We ran RPBE ΔSCF on r2SCAN+rVV10 geometries on a Ru atom (bonded to 4 O) of intact adsorbed RuO4 on clean Pt(111) surface (coverage 0.94 per nm²) (remark: its lab check passed, but had no case like this; its calibration, in a metal, may not carry over; less sure for a transition metal in a compound) and found that its BE(Ru 3d5/2) relative to the Fermi edge with single-line experimental calibration is 282.64 eV.
We ran r2SCAN ΔSCF on r2SCAN+rVV10 geometries on a surface Ru atom (bonded to 9 Ru, and to C and Co of the adsorbate; level with the adsorbate-free surface's top heavy atom) beside intact adsorbed Co(CO)3(NO) on clean Ru(0001) surface (coverage 0.99 per nm²) (remark: its lab check passed, but had no case like this; partly dissociated, with a bond stretched by over 18%) and found that its BE(Ru 3d5/2) relative to the Fermi edge with single-line experimental calibration is 279.69 eV, its Ru 3d5/2 CLS relative to the substrate component is -0.30 eV, its initial-state term of ΔEB(Ru 3d5/2) relative to the substrate line is -0.32 eV and its final-state component of the Ru 3d5/2 CLS (referenced to the substrate line) is 0.02 eV.